Relaxed structures from a DFT study of these cases:
- As on Ga's site with added H near the interface of Al2O3 on cation-terminated In0.5Ga0.5As(001)
- As on Ga's site near the interface of Al2O3 on cation-terminated In0.5Ga0.5As(001)

They can include metastable forms and reference structures, such as a clean host or a free molecule. Learned potentials proposed many of the starting structures, and made any amorphous part.

A periodic cell (Al58As49Ga27H3In28O98, charge +1), relaxed in r2SCAN:
263
Lattice="11.849 0 0 0 11.7451 0 0.4268 0.5867 31.418" pbc="T T T"
In 6.521 5.651 0.012
In 0.466 0.121 0.065
Ga 9.089 3.152 0.099
O 7.899 10.618 0.141
Ga 2.668 3.318 0.239
In 11.435 6.613 0.272
In 6.142 0.068 0.474
Ga 2.908 9.165 0.851
Ga 8.985 9.286 0.86
As 4.406 4.729 1.511
As 7.672 1.809 1.664
As 10.277 4.706 1.655
As 7.555 7.463 1.745
As 1.708 1.659 1.823
As 1.568 7.45 1.823
As 10.575 10.771 1.893
As 4.439 10.607 2.003
In 0.07 3.203 3.113
In 5.949 3.259 3.077
Ga 9.047 0.353 3.227
Ga 3.132 6.064 3.183
Ga 8.908 6.057 3.237
In 6.019 8.945 3.283
In 0.11 9.095 3.314
Ga 3.032 0.327 3.39
As 1.73 4.601 4.623
As 7.674 10.508 4.619
As 4.501 1.766 4.708
As 10.35 1.81 4.717
As 7.562 4.601 4.693
As 10.339 7.533 4.667
As 4.372 7.557 4.734
As 1.726 10.513 4.791
In 6.074 0.209 6.122
Ga 3.078 3.175 6.145
In 0.142 6.085 6.106
Ga 9 9.028 6.114
In 11.927 0.269 6.159
Ga 8.962 3.191 6.182
In 6.02 6.101 6.169
Ga 3.066 9.04 6.226
As 1.724 1.701 7.622
As 7.642 1.671 7.639
As 4.434 4.617 7.629
As 10.388 4.632 7.611
As 1.702 7.542 7.644
As 7.644 7.579 7.614
As 4.47 10.509 7.633
As 10.357 10.477 7.599
Ga 3.081 0.217 9.078
Ga 9.007 0.176 9.073
In 6.034 3.146 9.088
In 11.955 3.136 9.098
Ga 3.084 6.071 9.08
Ga 9.038 6.107 9.054
In 6.048 9.03 9.1
In 11.934 9.008 9.089
As 1.711 4.626 10.549
As 7.692 4.617 10.508
As 4.481 7.5 10.546
As 1.702 10.477 10.534
As 10.396 1.593 10.551
As 4.452 1.667 10.563
As 10.378 7.523 10.6
As 7.654 10.475 10.582
Ga 9.034 3.103 11.936
Ga 3.063 8.961 11.926
In 6.091 0.242 12.037
Ga 3.071 3.149 11.976
In 6.156 6.093 12.016
Ga 8.994 8.983 12.041
In 12.002 6.061 12.077
In 11.966 11.879 12.087
As 4.44 10.416 13.346
As 4.539 4.579 13.397
As 1.706 1.71 13.472
As 7.68 1.753 13.504
As 10.411 4.471 13.452
As 1.744 7.585 13.527
As 7.718 7.507 13.609
As 10.334 10.387 13.563
Ga 3.076 11.876 14.749
Ga 3.23 6.077 14.809
In 5.999 9.035 14.896
Ga 9.025 11.989 14.926
In 5.999 3.135 15.012
Ga 9.108 5.876 14.97
In 11.898 3.029 15.075
In 11.813 8.814 15.089
As 2.067 4.389 16.186
As 1.571 10.595 16.211
As 4.569 1.328 16.306
As 7.312 10.84 16.332
As 10.892 6.723 16.439
As 7.682 4.518 16.523
As 4.486 7.545 16.452
As 10.402 1.464 16.602
H 10.051 7.43 17.482
Ga 2.879 9.077 17.542
Ga 3.185 2.73 17.622
As 8.82 9.47 17.597
In 6.551 6.538 17.74
Ga 8.917 2.83 18.007
In 0.568 0.371 18.127
In 1.464 5.832 18.133
O 1.493 7.905 18.192
In 6.06 0.488 18.366
O 7.56 8.364 18.396
O 1.65 2.142 18.598
O 4.361 3.388 18.922
O 7.837 1.557 18.951
H 9.677 3.706 19.033
O 2.946 10.102 19.031
O 8.654 10.444 19.154
O 3.299 6.046 19.488
O 4.316 0.8 19.635
Al 4.605 4.904 19.74
O 6.036 5.986 19.731
Al 0.928 8.497 19.719
O 5.756 10.377 19.717
O 0.754 4.707 19.758
O 11.258 9.358 19.796
Al 7.215 9.439 19.852
Al 1.17 3.009 20.068
Al 4.029 10.862 20.147
O 11.704 11.793 20.059
Al 10.177 10.799 20.191
Al 4.386 2.332 20.609
O 11.869 7.172 20.623
Al 8.015 1.564 20.768
O 11.484 2.594 20.815
O 6.28 2.286 20.918
O 2.272 8.398 20.891
Al 3.103 6.892 21.01
O 9.586 0.609 21.131
O 2.621 3.009 21.081
Al 0.451 5.615 21.232
O 7.168 8.286 21.207
O 4.769 4.135 21.342
Al 6.194 6.777 21.349
Al 10.873 8.484 21.428
O 9.454 9.696 21.436
O 8.567 3.189 21.51
Al 11.44 0.957 21.693
O 3.214 10.695 21.807
Al 10.302 3.375 21.934
Al 6.734 3.763 21.932
O 7.348 11.993 21.921
O 2.126 5.726 21.966
O 4.555 6.991 21.957
O 4.31 1.292 22.201
O 10.93 5.024 22.189
O 1.27 1.006 22.41
Al 3.065 4.157 22.432
O 6.931 5.522 22.353
Al 2.144 9.336 22.417
O 9.825 7.5 22.492
O 0.306 9.202 22.477
Al 5.99 1.154 22.631
Al 8.413 8.657 22.553
Al 8.97 11.562 22.831
Al 2.888 12.168 22.837
O 10.848 11.525 23.056
O 11.02 2.384 23.228
O 6.519 2.768 23.376
Al 10.25 6.118 23.494
O 1.604 3.824 23.598
O 2.854 8.152 23.583
O 4.164 4.806 23.691
O 8.526 10.05 23.721
Al 1.078 2.13 23.819
Al 3.794 6.618 23.833
Al 11.819 10.324 23.84
O 8.828 1.254 23.946
O 7.58 7.766 23.866
Al 7.222 6.07 24.067
O 1.799 10.398 24.053
O 8.928 5.252 24.235
O 6.173 0.518 24.383
O 2.803 1.345 24.378
O 11.745 6.432 24.415
Al 7.324 1.842 24.626
Al 1.172 5.179 24.728
O 5.298 6.883 24.704
Al 10.314 1.734 24.895
Al 2.401 9.028 25.065
Al 8.171 8.999 25.141
O 12.094 1.504 25.232
Al 5.041 4.635 25.232
O 6.79 4.826 25.244
O 2.626 6.012 25.235
O 11.02 9.613 25.23
O 6.358 9.599 25.411
O 9.477 7.618 25.557
Al 8.538 4.197 25.705
Al 11.402 7.831 25.709
O 10.245 3.417 25.764
Al 3.697 1.482 25.906
Al 5.404 8.21 25.899
Al 6.08 11.275 25.862
O 4.643 3.032 25.963
O 7.834 2.58 26.085
O 1.247 8.365 26.19
O 3.728 8.796 26.179
O 9.746 0.546 26.258
O 1.043 4.351 26.298
O 4.57 11.822 26.549
O 8.599 9.749 26.723
Al 10.286 10.558 26.712
Al 0.74 1.09 26.845
O 4.536 5.38 26.873
Al 2.629 5.141 27.021
O 11.15 6.601 27.039
O 2.396 1.518 27.137
Al 11.423 3.709 27.087
Al 9.384 6.689 27.058
O 6.595 7.501 27.061
O 12.092 11.215 27.057
O 6.948 12.101 27.205
O 8.73 5.08 27.254
Al 8.466 1.315 27.372
Al 2.607 8.138 27.572
Al 4.866 3.688 27.737
O 11.545 2.109 27.86
O 1.927 6.496 27.965
Al 5.615 6.357 28.102
Al 7.64 8.867 28.054
O 3.114 3.843 28.202
O 10.832 9.476 28.206
Al 12.119 6.241 28.441
O 4.184 7.593 28.358
O 6.062 9.733 28.44
Al 5.428 12.131 28.375
O 4.92 2.117 28.469
O 8.816 2.694 28.541
O 6.276 4.64 28.454
O 8.872 7.494 28.472
Al 12.22 10.446 28.613
Al 8.021 4.246 28.72
O 11.765 4.529 28.682
O 1.971 9.56 28.665
Al 3.089 1.98 28.773
O 9.248 12.072 28.807
Al 10.564 1.443 29.227
O 3.724 11.929 29.162
Al 5.193 8.581 29.418
Al 10.005 8.501 29.466
O 8.448 9.528 29.533
O 6.184 7.129 29.728
O 11.444 7.212 29.674
O 11.756 11.801 29.712
Al 3.028 10.494 29.761
Al 8.097 11.188 29.802
O 6.537 12.05 29.84
O 1.717 2.156 29.913
Al 0.639 3.564 30.025
O 8.323 4.768 30.434
O 10.893 2.704 30.564
O 4.172 9.384 30.571
H 4.12 3.259 30.669
O 1.499 4.671 31.073
O 10.469 8.827 31.185
O 2.131 10.778 31.244

A periodic cell (Al58As49Ga27H3In28O98, charge +1), relaxed in r2SCAN:
263
Lattice="11.849 0 0 0 11.7451 0 0.4268 0.5867 31.418" pbc="T T T"
In 6.53 5.638 0.017
In 0.471 0.118 0.061
Ga 9.099 3.146 0.103
O 7.895 10.608 0.139
Ga 2.669 3.321 0.243
In 11.442 6.605 0.274
In 6.144 0.065 0.467
Ga 2.913 9.169 0.854
Ga 8.987 9.282 0.856
As 4.396 4.744 1.514
As 7.662 1.816 1.661
As 10.268 4.715 1.663
As 7.545 7.471 1.744
As 1.696 1.669 1.824
As 1.56 7.465 1.83
As 10.565 10.784 1.887
As 4.432 10.624 2.005
In 0.061 3.216 3.116
In 5.936 3.27 3.075
Ga 9.036 0.368 3.223
Ga 3.121 6.08 3.186
Ga 8.894 6.076 3.241
In 6.01 8.959 3.282
In 0.096 9.114 3.314
Ga 3.02 0.345 3.392
As 1.71 4.626 4.627
As 7.654 10.534 4.618
As 4.479 1.794 4.714
As 10.327 1.836 4.715
As 7.536 4.627 4.691
As 4.351 7.584 4.734
As 10.311 7.57 4.672
As 1.702 10.541 4.791
In 6.054 0.237 6.12
In 0.115 6.118 6.097
Ga 8.974 9.07 6.126
In 11.904 0.301 6.159
Ga 3.055 3.207 6.152
Ga 8.938 3.224 6.177
In 5.993 6.128 6.169
Ga 3.042 9.071 6.223
As 1.69 1.741 7.626
As 7.609 1.716 7.635
As 4.4 4.659 7.641
As 10.351 4.678 7.603
As 1.662 7.584 7.636
As 7.603 7.619 7.615
As 4.438 10.547 7.627
As 10.322 10.538 7.614
Ga 8.999 6.153 9.048
Ga 3.052 0.257 9.073
Ga 8.974 0.252 9.091
In 6.004 3.184 9.093
In 11.92 3.191 9.089
Ga 3.033 6.118 9.079
In 6.001 9.067 9.103
In 11.901 9.057 9.084
As 7.65 4.672 10.511
As 1.666 10.529 10.531
As 4.409 1.712 10.564
As 10.348 1.706 10.579
As 1.662 4.675 10.558
As 4.402 7.559 10.55
As 10.335 7.577 10.585
As 7.608 10.531 10.564
In 6.048 0.283 12.029
Ga 3.026 3.194 11.979
Ga 8.996 3.225 12.001
In 6.069 6.127 11.985
Ga 2.998 9.019 11.957
Ga 8.95 9.047 12.016
In 11.943 0.225 12.051
In 11.944 6.12 12.071
As 4.482 4.615 13.404
As 4.391 10.474 13.358
As 1.658 1.776 13.489
As 7.636 1.802 13.491
As 7.611 7.58 13.533
As 10.313 10.474 13.492
As 10.338 4.662 13.559
As 1.663 7.619 13.556
Ga 3.171 6.111 14.818
Ga 3.03 11.926 14.763
Ga 9.016 0.303 14.879
In 5.934 9.056 14.896
In 5.968 3.174 15.006
Ga 8.956 6.107 15.043
In 11.822 3.107 15.059
In 11.746 8.931 15.066
As 2.005 4.415 16.195
As 1.571 10.609 16.228
As 4.591 1.323 16.298
As 7.393 10.783 16.283
As 4.458 7.518 16.434
As 7.642 4.527 16.517
As 10.384 1.516 16.57
As 10.304 7.405 16.72
H 10.249 10.354 17.262
As 9.017 9.42 17.409
Ga 2.88 9.049 17.525
Ga 3.19 2.711 17.625
In 6.522 6.505 17.754
Ga 8.892 2.83 18.003
In 0.521 0.4 18.089
In 1.659 5.792 18.237
O 1.503 7.852 18.188
O 7.453 8.258 18.308
In 6.099 0.419 18.361
O 1.662 2.126 18.599
O 7.872 1.495 18.939
O 4.359 3.364 18.932
H 9.634 3.714 19.035
O 3.027 10.035 19.021
O 8.762 10.177 19.089
O 3.38 6.03 19.53
O 4.354 0.759 19.627
Al 0.959 8.433 19.73
Al 7.234 9.294 19.722
O 5.827 10.351 19.697
O 0.816 4.673 19.795
Al 4.66 4.851 19.778
O 6.082 5.911 19.761
O 11.313 9.305 19.821
O 11.714 11.752 20.018
Al 1.203 2.967 20.089
Al 4.087 10.815 20.139
Al 10.202 10.723 20.158
Al 4.417 2.282 20.615
O 11.915 7.128 20.659
Al 8.042 1.52 20.762
O 11.504 2.551 20.808
O 6.313 2.259 20.902
O 2.312 8.362 20.894
O 9.608 0.553 21.098
O 2.651 2.96 21.1
Al 3.159 6.873 21.055
O 7.22 8.239 21.173
Al 0.497 5.577 21.268
O 4.791 4.08 21.37
Al 6.25 6.737 21.355
Al 10.914 8.452 21.45
O 8.601 3.143 21.508
O 9.514 9.684 21.467
Al 11.461 0.901 21.663
O 3.251 10.659 21.797
Al 10.331 3.336 21.936
Al 6.776 3.719 21.934
O 7.378 11.967 21.922
O 2.179 5.696 21.989
O 4.616 6.964 21.981
O 4.345 1.244 22.199
O 10.961 4.983 22.199
O 1.291 0.964 22.394
Al 3.104 4.112 22.45
O 6.97 5.473 22.361
Al 2.18 9.309 22.417
O 9.849 7.467 22.493
Al 8.435 8.631 22.533
O 0.349 9.165 22.497
Al 6.021 1.11 22.639
Al 9.004 11.509 22.808
Al 2.912 12.131 22.831
O 10.882 11.495 23.044
O 11.05 2.355 23.23
O 6.555 2.724 23.374
Al 10.275 6.085 23.492
O 1.625 3.792 23.599
O 2.888 8.123 23.585
O 4.191 4.775 23.708
O 8.539 10.016 23.717
Al 1.09 2.094 23.805
Al 3.818 6.584 23.848
O 7.591 7.733 23.848
Al 11.853 10.303 23.841
O 8.864 1.206 23.938
Al 7.26 6.033 24.067
O 1.839 10.38 24.051
O 8.958 5.219 24.239
O 6.203 0.481 24.388
O 2.826 1.325 24.366
O 11.769 6.403 24.414
Al 7.365 1.798 24.62
Al 1.193 5.146 24.731
O 5.314 6.844 24.73
Al 10.339 1.7 24.892
Al 2.428 9.004 25.064
Al 8.183 8.969 25.13
O 12.117 1.464 25.226
Al 5.071 4.624 25.248
O 2.643 5.984 25.242
O 11.043 9.591 25.227
O 6.82 4.8 25.253
O 6.372 9.569 25.412
O 9.491 7.592 25.549
Al 8.564 4.166 25.708
Al 11.422 7.808 25.702
O 10.268 3.385 25.762
Al 3.714 1.467 25.899
Al 5.42 8.181 25.909
Al 6.098 11.246 25.867
O 4.662 3.018 25.972
O 7.86 2.546 26.079
O 1.268 8.343 26.184
O 3.746 8.774 26.187
O 9.766 0.52 26.263
O 1.059 4.327 26.302
O 4.587 11.808 26.547
O 8.613 9.721 26.716
Al 10.302 10.532 26.707
Al 0.756 1.067 26.844
O 4.553 5.362 26.889
Al 2.644 5.122 27.025
O 11.166 6.589 27.039
O 2.412 1.503 27.131
Al 11.438 3.687 27.088
Al 9.4 6.67 27.055
O 6.609 7.478 27.073
O 12.111 11.192 27.059
O 6.964 12.076 27.21
O 8.756 5.056 27.254
Al 8.483 1.29 27.373
Al 2.62 8.12 27.576
Al 4.88 3.67 27.745
O 11.562 2.089 27.862
O 1.939 6.478 27.968
Al 5.628 6.339 28.115
Al 7.652 8.846 28.051
O 3.126 3.825 28.208
O 10.842 9.462 28.209
Al 12.13 6.226 28.443
O 4.195 7.576 28.369
O 6.073 9.714 28.44
Al 5.435 12.115 28.37
O 4.932 2.101 28.479
O 8.837 2.675 28.542
O 6.295 4.62 28.461
O 8.886 7.475 28.471
Al 12.228 10.431 28.618
Al 8.041 4.228 28.722
O 11.772 4.514 28.681
O 1.978 9.54 28.67
Al 3.098 1.964 28.77
O 9.255 12.055 28.813
Al 10.567 1.434 29.226
O 3.729 11.912 29.155
Al 5.203 8.568 29.424
Al 10.014 8.486 29.467
O 8.456 9.51 29.532
O 6.193 7.115 29.737
O 11.455 7.199 29.677
O 11.763 11.79 29.713
Al 3.036 10.479 29.76
Al 8.098 11.17 29.798
O 6.538 12.032 29.838
O 1.729 2.147 29.916
Al 0.648 3.553 30.024
O 8.336 4.757 30.435
O 10.902 2.695 30.568
O 4.182 9.375 30.577
H 4.131 3.263 30.685
O 1.499 4.668 31.07
O 10.472 8.816 31.188
O 2.138 10.775 31.241

A periodic cell (Al58As49Ga27H3In28O98, charge +1), relaxed in r2SCAN:
263
Lattice="11.849 0 0 0 11.7451 0 0.4268 0.5867 31.418" pbc="T T T"
In 6.532 5.646 0.016
In 0.473 0.12 0.066
Ga 9.099 3.152 0.102
O 7.895 10.613 0.142
Ga 2.67 3.33 0.241
In 11.442 6.613 0.276
In 6.144 0.072 0.469
Ga 2.915 9.173 0.856
Ga 8.991 9.289 0.859
As 4.397 4.754 1.509
As 7.662 1.825 1.658
As 10.268 4.723 1.661
As 7.547 7.48 1.742
As 1.699 1.678 1.822
As 1.559 7.472 1.831
As 10.567 10.793 1.888
As 4.431 10.633 2.003
In 0.065 3.227 3.112
In 5.937 3.282 3.07
Ga 9.038 0.381 3.219
Ga 3.123 6.09 3.183
Ga 8.896 6.087 3.239
In 6.014 8.972 3.279
In 0.1 9.125 3.312
Ga 3.023 0.357 3.39
As 1.713 4.638 4.622
As 7.658 10.549 4.613
As 4.482 1.807 4.709
As 10.328 1.85 4.709
As 7.537 4.639 4.686
As 4.353 7.596 4.727
As 10.313 7.584 4.667
As 1.705 10.554 4.788
In 6.059 0.252 6.115
Ga 3.06 3.221 6.145
In 0.119 6.133 6.09
Ga 8.98 9.089 6.12
In 11.906 0.316 6.15
Ga 8.942 3.241 6.171
In 5.994 6.141 6.162
Ga 3.047 9.084 6.216
As 7.614 1.734 7.627
As 1.693 1.755 7.614
As 4.402 4.674 7.635
As 10.355 4.696 7.594
As 1.666 7.599 7.629
As 7.605 7.638 7.599
As 4.443 10.561 7.619
As 10.328 10.557 7.61
Ga 9.003 6.179 9.031
Ga 3.055 0.273 9.06
Ga 8.98 0.277 9.085
In 6.01 3.201 9.085
In 11.928 3.209 9.076
Ga 3.035 6.134 9.073
In 6.01 9.083 9.092
In 11.914 9.08 9.076
As 4.409 1.728 10.549
As 7.654 4.703 10.491
As 4.409 7.578 10.538
As 1.679 10.55 10.528
As 7.615 10.551 10.55
As 10.355 1.735 10.57
As 1.665 4.69 10.551
As 10.337 7.606 10.567
In 11.948 0.25 12.038
In 6.04 0.29 12.01
Ga 3.029 3.204 11.969
Ga 9.006 3.272 11.983
In 6.07 6.146 11.975
In 11.933 6.137 12.048
Ga 3.02 9.043 11.953
Ga 8.963 9.079 12.005
As 7.626 1.841 13.434
As 4.489 4.624 13.39
As 4.412 10.483 13.376
As 1.665 1.79 13.484
As 1.666 7.63 13.522
As 7.617 7.605 13.507
As 10.317 10.514 13.486
As 10.326 4.714 13.561
Ga 8.99 0.371 14.836
Ga 3.16 6.115 14.784
Ga 3.039 11.94 14.766
In 6.008 9.098 14.91
In 5.977 3.175 14.988
In 11.836 3.162 15.03
In 11.782 8.958 15.031
Ga 8.973 6.204 15.06
As 2.025 4.423 16.19
As 1.577 10.632 16.236
As 4.604 1.329 16.297
As 7.486 10.796 16.306
As 4.43 7.557 16.37
As 10.373 1.592 16.527
As 7.656 4.532 16.49
As 10.277 7.55 16.737
As 9.532 9.94 17.291
Ga 2.867 9.051 17.524
Ga 3.183 2.693 17.626
In 6.289 6.328 17.717
In 0.446 0.43 18.049
Ga 8.884 2.853 18.012
H 8.222 7.981 18
In 1.629 5.787 18.23
O 1.498 7.85 18.193
In 6.133 0.401 18.337
O 7.343 8.04 18.416
O 1.648 2.121 18.587
O 7.885 1.503 18.946
O 4.339 3.339 18.949
H 9.618 3.741 19.045
O 3.117 9.984 19.024
O 8.818 10.147 19.051
O 3.352 6.01 19.537
O 4.399 0.727 19.634
Al 0.946 8.405 19.739
Al 7.308 9.288 19.72
O 5.894 10.325 19.674
O 0.803 4.661 19.793
Al 4.605 4.811 19.825
O 6.037 5.847 19.772
O 11.333 9.312 19.864
O 11.694 11.766 19.997
Al 1.193 2.954 20.084
Al 4.143 10.785 20.143
Al 10.203 10.717 20.172
Al 4.414 2.25 20.624
O 11.896 7.108 20.661
Al 8.036 1.515 20.768
O 11.496 2.545 20.813
O 6.311 2.259 20.911
O 2.296 8.346 20.898
O 9.598 0.542 21.109
O 2.633 2.937 21.103
Al 3.143 6.859 21.061
O 7.222 8.218 21.168
Al 0.486 5.558 21.272
Al 6.239 6.72 21.341
O 4.76 4.044 21.405
O 9.483 9.658 21.448
O 8.598 3.134 21.523
Al 10.909 8.441 21.464
Al 11.456 0.893 21.661
O 3.27 10.635 21.797
Al 10.327 3.325 21.947
Al 6.778 3.708 21.947
O 7.37 11.964 21.932
O 2.166 5.678 21.995
O 4.607 6.947 21.975
O 4.341 1.224 22.206
O 10.954 4.971 22.211
O 1.286 0.94 22.398
O 6.957 5.465 22.362
Al 2.179 9.297 22.416
Al 3.093 4.088 22.461
O 9.843 7.459 22.505
Al 8.423 8.616 22.538
O 0.345 9.142 22.517
Al 6.015 1.103 22.653
Al 8.995 11.507 22.816
Al 2.908 12.103 22.837
O 10.876 11.473 23.031
O 11.047 2.337 23.235
O 6.55 2.716 23.387
Al 10.267 6.077 23.503
O 1.618 3.774 23.609
O 2.886 8.112 23.585
O 4.178 4.765 23.722
O 8.538 10.007 23.716
Al 1.088 2.075 23.808
Al 11.853 10.297 23.845
O 8.862 1.198 23.948
Al 3.811 6.571 23.856
O 7.584 7.727 23.856
O 1.846 10.376 24.045
Al 7.24 6.03 24.071
O 8.945 5.215 24.243
O 6.2 0.474 24.398
O 2.823 1.31 24.368
O 11.763 6.393 24.421
Al 7.362 1.789 24.631
Al 1.187 5.136 24.735
O 5.313 6.841 24.724
Al 10.335 1.698 24.902
Al 2.429 8.997 25.062
Al 8.183 8.965 25.133
O 12.112 1.451 25.23
O 2.633 5.98 25.247
O 11.042 9.591 25.233
Al 5.064 4.605 25.253
O 6.811 4.793 25.257
O 6.371 9.565 25.414
O 9.491 7.589 25.55
Al 8.557 4.164 25.711
Al 11.421 7.805 25.704
O 10.265 3.384 25.765
Al 3.709 1.456 25.904
Al 5.419 8.176 25.905
Al 6.096 11.239 25.878
O 4.658 3.004 25.98
O 7.858 2.544 26.086
O 1.266 8.341 26.183
O 3.746 8.767 26.186
O 9.762 0.518 26.272
O 1.055 4.32 26.308
O 4.584 11.8 26.556
O 8.611 9.719 26.718
Al 10.3 10.529 26.713
Al 0.752 1.063 26.851
O 4.548 5.355 26.888
Al 2.638 5.118 27.029
O 11.163 6.589 27.043
O 2.408 1.499 27.135
Al 11.432 3.686 27.093
Al 9.397 6.669 27.058
O 6.606 7.474 27.071
O 12.108 11.189 27.065
O 6.961 12.075 27.217
O 8.752 5.055 27.256
Al 8.48 1.289 27.382
Al 2.617 8.117 27.577
Al 4.876 3.666 27.751
O 11.557 2.087 27.865
O 1.934 6.475 27.971
Al 5.624 6.336 28.114
Al 7.647 8.844 28.053
O 3.122 3.822 28.212
O 10.837 9.461 28.214
Al 12.126 6.225 28.448
O 4.19 7.572 28.37
O 6.067 9.713 28.436
Al 5.431 12.112 28.376
O 4.928 2.098 28.487
O 8.831 2.676 28.548
O 6.29 4.619 28.464
O 8.882 7.474 28.472
Al 12.225 10.428 28.624
Al 8.037 4.23 28.725
O 11.767 4.513 28.685
O 1.975 9.536 28.672
Al 3.094 1.961 28.774
O 9.252 12.055 28.821
Al 10.568 1.43 29.234
O 3.724 11.909 29.159
Al 5.199 8.567 29.423
Al 10.008 8.485 29.47
O 8.448 9.508 29.536
O 6.193 7.117 29.734
O 11.448 7.198 29.68
O 11.762 11.789 29.718
Al 3.031 10.476 29.762
Al 8.095 11.169 29.803
O 6.534 12.027 29.842
O 1.725 2.147 29.919
Al 0.646 3.554 30.028
O 8.335 4.764 30.435
O 10.9 2.696 30.571
O 4.18 9.374 30.578
H 4.129 3.269 30.681
O 1.498 4.673 31.068
O 10.474 8.824 31.188
O 2.135 10.774 31.243
